DFT results

We ran HSE06 on O on C's site next to interstitial H in 4H-SiC [P63mc] and found that its (+3/+1) level relative to the valence band maximum is 0.38 eV, its (+3/+1) level's depth below the conduction band minimum is 2.76 eV, its (+1/-1) level relative to the valence band maximum is 2.93 eV and its (+1/-1) level's depth below the conduction band minimum is 0.21 eV.
We ran HSE06 on a ScYBa₃S₆(123̄2) slab [R3̄c] (top layer YS (out of Y₂S₃), then S, from the bulk band edges) and found that its conduction band minimum below the vacuum level is 2.31 eV.
We ran r2SCAN+rVV10 on an isolated Mn solute atom in NiAs-type ScTe [P6₃/mmc] (remark: it replaces Sc; with a chemical potential of -0.45 eV for the replaced atom) and found that its dissolution energy from the elemental solute is 1.20 eV.
We ran HSE06 on the point defect N(O) in trirutile Ta₂ZnO₆ (Wyckoff 4f, x = 0.31, y = 0.31, z = 0) and found that its (+1/0) level relative to the valence band maximum is 0.81 eV, its (+1/0) level's depth below the conduction band minimum is 3.66 eV, its (0/-1) level relative to the valence band maximum is 1.43 eV and its (0/-1) level's depth below the conduction band minimum is 3.04 eV.
We ran r²SCAN on an Ag₂SrGe₂(112) slab [I4/mmm] (top layer Ge, then SrAg₂) and found that its average surface stress (f_xx + f_yy)/2 (positive in tension) is 0.4 N/m.
When the point defect Cl(O) in PrOBr [P4/nmm] is calculated with HSE06 (remark: further charges may be stable; 4f levels left out), the (+1/0) level relative to the valence band maximum is 5.23 eV and the (+1/0) level's depth below the conduction band minimum is 0.30 eV.
When the Sr(Hf)–Y(Hf) pair in m-HfO₂ is calculated with r²SCAN, the metastable (-2/-3) level relative to the valence band maximum is 0.51 eV.
When the point defect Ce(Na) in BeNa₂B₂O₅ [C2/c] is calculated with HSE06 (remark: further charges may be stable), the (+3/+2) level relative to the valence band maximum is 0.07 eV, the (+3/+2) level's depth below the conduction band minimum is 6.69 eV, the (+2/+1) level relative to the valence band maximum is 4.74 eV, the (+2/+1) level's depth below the conduction band minimum is 2.02 eV, the (+1/0) level relative to the valence band maximum is 4.83 eV and the (+1/0) level's depth below the conduction band minimum is 1.93 eV.